Task: estimate the rev-vdW-DF2 result for an isolated B adatom on a 1T-ZrS<sub>2</sub> monolayer (remark: not checked against measurements).
Answer: E<sub>b</sub> of the adatom relative to the free atom (negative = bound) -4.018 eV

Q: What does r2SCAN+rVV10 give for a single Au adatom on monolayer h-BN under 3% of biaxial tension (remark: this method missed its lab check on metal adatoms)?
A: The E<sub>b</sub> of the adatom relative to the free atom (negative = bound) is -0.598 eV.

Task: estimate the RPBE result for a single Hf atom adsorbed on clean TaC(100) (remark: the same calculation in r2SCAN+rVV10 missed its lab check on metal adatoms).
Answer: E<sub>b</sub> of the adatom relative to the free atom (negative = bound) -3.905 eV

Task: estimate the PBEsol result for a single Ge adatom on W(211) (remark: not checked against measurements).
Answer: E<sub>b</sub> of the adatom relative to the free atom (negative = bound) -5.960 eV

Task: estimate the RPBE result for a single Ta adatom on Mo(110) under 3% of biaxial tension (remark: the same calculation in r2SCAN+rVV10 missed its lab check on metal adatoms).
Answer: E<sub>b</sub> of the adatom relative to the free atom (negative = bound) -6.494 eV

Task: estimate the RPBE result for an isolated Co adatom on a pseudomorphic Ru monolayer on Pt(111) (remark: the same calculation in r2SCAN+rVV10 missed its lab check on metal adatoms; the added element's arrangement is assumed).
Answer: E<sub>b</sub> of the adatom relative to the free atom (negative = bound) -4.249 eV

Task: estimate the r2SCAN+rVV10 result for a lone Ti atom adsorbed on Ir(111) with both in-plane lattice constants expanded by 1.5% (remark: this method missed its lab check on metal adatoms; the program warned about an electronic state).
Answer: E<sub>b</sub> of the adatom relative to the free atom (negative = bound) -6.594 eV

Q: What does r2SCAN+rVV10 give for one tungsten adatom on a 1×1 commensurate ruthenium overlayer two atomic layers thick on Rh(111) (remark: this method missed its lab check on metal adatoms; the slab's magnetism may be an artefact; the added element's arrangement is assumed)?
A: The E<sub>b</sub> of the adatom relative to the free atom (negative = bound) is -6.588 eV.

Q: What does HSE06+D3(BJ)//r2SCAN+rVV10 give for an isolated Rh adatom on a 1T-SnS<sub>2</sub> monolayer (remark: the same calculation in r2SCAN+rVV10 missed its lab check on metal adatoms)?
A: The E<sub>b</sub> of the adatom relative to the free atom (negative = bound) is -4.248 eV.

Q: What does RPBE give for a lone Ta atom adsorbed on Cu(110) with both in-plane lattice constants expanded by 3% (remark: the same calculation in r2SCAN+rVV10 missed its lab check on metal adatoms; the adatom is metastable, as it's lower once it enters or rearranges the surface)?
A: The E<sub>b</sub> of the adatom relative to the free atom (negative = bound) is -4.535 eV.

Q: What does r2SCAN+rVV10 give for a single Mo adatom on the Al(111) surface alloy with 25 at.% Sn in the outermost layer (remark: this method missed its lab check on metal adatoms; the adatom is metastable, as it's lower once it enters or rearranges the surface; the adatom is partly embedded, or the surface buckles under it; the added element's arrangement is assumed)?
A: The E<sub>b</sub> of the adatom relative to the free atom (negative = bound) is -4.125 eV.

Task: estimate the PBEsol result for Si_1 on monolayer WS<sub>2</sub> (remark: not checked against measurements).
Answer: E<sub>b</sub> of the adatom relative to the free atom (negative = bound) -1.415 eV